| formula | space group | case | functional | remark | result |
|---|---|---|---|---|---|
| ordered HfSn$_{0.5}$Si$_{0.5}$O$_{4}$ | I$\bar{4}$m2 | (100) biaxial strain, ε = +1.5% | r2SCAN | - | E$_{strain}$ 5.897 meV/atom; average in-plane stress (tensile positive) 5.163 GPa |
| CdHgTe2 | P3m1 | +1% uniaxial strain along [11-20] | PET-OMAD-S (machine-learned potential) | - | E$_{strain}$ 0.334 meV/atom; σ (uniaxial, tension positive) 0.322 GPa |
| AlN | F$\bar{4}$3m | under uniaxial strain of -2% in the [001] direction | MEAM (force field) | - | E$_{strain}$ 1.306 meV/atom; σ (uniaxial, tension positive) -1.902 GPa |
| D019 Ti$_{3}$Ga | - | under uniaxial strain of -1.5% in the [11$\bar{2}$0] direction | rev-vdW-DF2 | - | E$_{strain}$ 1.237 meV/atom; σ (uniaxial, tension positive) -1.929 GPa |
| KLaTi$_{2}$O$_{6}$ | Amm2 | strained +1.12% in shear between [100] and [001] | MACE-MPA-0 (machine-learned potential) | - | E$_{strain}$ 0.442 meV/atom; tangential stress 1.015 GPa |
| ordered Ba$_{0.5}$Ca$_{0.5}$TiO$_{3}$ | P4/mmm | (001) biaxial strain, ε = +1.5% | PBEsol | - | E$_{strain}$ 5.806 meV/atom; average in-plane stress (tensile positive) 5.310 GPa |
| corundum-type Ga$_{2}$O$_{3}$ | - | +1.5% uniaxial deformation along [1$\bar{1}$00], cell otherwise fixed | GFN1-xTB (tight binding) | - | E$_{strain}$ 1.530 meV/atom; σ (uniaxial, tension positive) 3.060 GPa |
| SnSiO4 | P21 | -1.5% uniaxial strain along [001] | MACE-MPA-0 (machine-learned potential) | - | E$_{strain}$ 0.498 meV/atom; σ (uniaxial, tension positive) -0.552 GPa |
| HfZrTiN3 | P3m1 | +2.4% uniaxial strain along [11-20] | PET-OMat-S (machine-learned potential) | - | E$_{strain}$ 6.394 meV/atom; σ (uniaxial, tension positive) 7.586 GPa |
| α-quartz SiO$_{2}$ | - | under uniaxial strain of +0.75% in the [0001] direction | non-SCC DFTB (tight binding) | - | E$_{strain}$ 0.147 meV/atom; σ (uniaxial, tension positive) 0.509 GPa |
| ordered ScIn$_{0.5}$Ga$_{0.5}$S$_{3}$ | Cm | (001) biaxial strain, ε = -2% | PET-OMat-S (machine-learned potential) | - | E$_{strain}$ 4.674 meV/atom; average in-plane stress (tensile positive) -1.708 GPa |
| MnFeCo$_{3}$Ni$_{3}$ | P$\bar{4}$m2 | +3.6% biaxial strain in (001), no Poisson relaxation | PET-OMat-S (machine-learned potential) | - | E$_{strain}$ 29.66 meV/atom; average in-plane stress (tensile positive) 11.14 GPa |
| ordered MoS$_{1.5}$Se$_{0.5}$ | P3m1 | under uniaxial strain of +2.4% in the [1$\bar{1}$00] direction | PET-MAD-S 1.6+D3(BJ) (machine-learned potential) | - | E$_{strain}$ 6.308 meV/atom; σ (uniaxial, tension positive) 4.498 GPa |
| h-BN | P6$_{3}$/mmc | under uniaxial strain of +1% in the [11$\bar{2}$0] direction | LDA | - | E$_{strain}$ 2.296 meV/atom; σ (uniaxial, tension positive) 8.369 GPa |
| PdNi$_{3}$ | Cmmm | (100) biaxial strain, ε = -3.6% | MACE-MPA-0 (machine-learned potential) | - | E$_{strain}$ 36.68 meV/atom; average in-plane stress (tensile positive) -13.47 GPa |
| MgZn$_{2}$O$_{3}$ | P6$_{3}$mc | (10$\bar{1}$0) biaxial strain, ε = +2% | CHGNet 0.3.0 (machine-learned potential) | - | E$_{strain}$ 4.425 meV/atom; average in-plane stress (tensile positive) 2.925 GPa |
| HfSn$_{3}$S$_{8}$ | R$\bar{3}$m | (0001) biaxial strain, ε = +0.5% | PET-OMAD-S (machine-learned potential) | - | E$_{strain}$ 0.377 meV/atom; average in-plane stress (tensile positive) 0.513 GPa |
| rutile GeO2 | P42/mnm | +2% biaxial strain in the (100) plane, other dimensions held | PBE | - | E$_{strain}$ 11.59 meV/atom; average in-plane stress (tensile positive) 9.701 GPa |
| SnGe3Si2N8 | Pm | +2.4% biaxial strain in the (001) plane | SevenNet-l3i5 (machine-learned potential) | - | E$_{strain}$ 11.44 meV/atom; average in-plane stress (tensile positive) 5.911 GPa |
| HgZn3Te4 | P3m1 | -1.5% biaxial strain in the (11-20) plane | Stillinger-Weber (force field) | - | E$_{strain}$ 3.273 meV/atom; average in-plane stress (tensile positive) -1.202 GPa |
| B1 LiCl | - | (110) biaxial strain, ε = -1% | LDA | - | E$_{strain}$ 0.845 meV/atom; average in-plane stress (tensile positive) -0.902 GPa |
| In2AlAs3 | I-4m2 | -1.2% biaxial strain in the (110) plane | r2SCAN | - | E$_{strain}$ 2.257 meV/atom; average in-plane stress (tensile positive) -1.135 GPa |
| ordered In$_{0.2}$Ga$_{0.4}$Al$_{0.4}$P | R3m | (11$\bar{2}$0) biaxial strain, ε = -3% | PET-MAD-S 1.6 (machine-learned potential) | - | E$_{strain}$ 20.02 meV/atom; average in-plane stress (tensile positive) -5.201 GPa |
| ordered W$_{0.75}$Mo$_{0.25}$S$_{0.75}$Se$_{1.25}$ | Cm | (100) biaxial strain, ε = +1.6% | PET-OMAD-S+D3(BJ) (machine-learned potential) | - | E$_{strain}$ 7.543 meV/atom; average in-plane stress (tensile positive) 4.137 GPa |
| cubic Laves phase ZrW$_{2}$ | - | (001) biaxial strain, ε = +1.5% | EAM (force field) | - | E$_{strain}$ 9.108 meV/atom; average in-plane stress (tensile positive) 5.135 GPa |
| Zn$_{2}$InGaO$_{5}$ | P6$_{3}$/mmc | (0001) biaxial strain, ε = -1.5% | PET-OMat-S (machine-learned potential) | - | E$_{strain}$ 4.333 meV/atom; average in-plane stress (tensile positive) -3.861 GPa |
| Li2GeS3 | Cc | +2.25% shear strain between [001] and [010] | LDA | doubtful: it includes the strain energy of another functional's geometry | E$_{strain}$ 0.599 meV/atom |
| AlOCl | Pmmn | +2% uniaxial strain along [100] | MACE-MPA-0+D3(BJ) (machine-learned potential) | - | E$_{strain}$ 3.262 meV/atom; σ (uniaxial, tension positive) 3.307 GPa |
| pyrochlore La2Ti2O7 | Fd-3m | +1% biaxial strain in the (001) plane | MACE-MPA-0 (machine-learned potential) | - | E$_{strain}$ 2.416 meV/atom; average in-plane stress (tensile positive) 2.928 GPa |
| B3 AgBr | - | (001) biaxial strain, ε = +1.5% | SevenNet-0 (machine-learned potential) | - | E$_{strain}$ 0.505 meV/atom; average in-plane stress (tensile positive) 0.184 GPa |
| ilmenite-type MgGeO$_{3}$ | R$\bar{3}$ | under uniaxial strain of -0.75% in the [11$\bar{2}$0] direction | rigid-ion Morse (force field) | - | E$_{strain}$ 0.529 meV/atom; σ (uniaxial, tension positive) -2.263 GPa |
| Ti4Si3Ge | P2/m | +1% biaxial strain in the (001) plane, other dimensions held | PET-OMat-S (machine-learned potential) | - | E$_{strain}$ 2.441 meV/atom; average in-plane stress (tensile positive) 2.499 GPa |